Computed values

r2SCAN+U predicts that the (0001) surface plane of rhombohedral NiPtO3 in #148 (outermost layer Ni, subsurface 3 O) has an azimuthally averaged tensile surface stress of -0.9 N/m.
r2SCAN+rVV10 gives the (001) surface of C7H7NO5U in P-1 (ending in 2 H over H) an azimuthally averaged tensile surface stress of -0.1 N/m.
r2SCAN gives the (111) surface plane of cubic EuSn3 in #221 (outermost layer EuSn3, subsurface EuSn3) an azimuthally averaged tensile surface stress of 0.5 N/m.
r2SCAN+rVV10 gives the (101) surface plane of orthorhombic TlAgTe in #62 (outermost layer Tl, subsurface Tl and Te) an azimuthally averaged tensile surface stress of 0.3 N/m.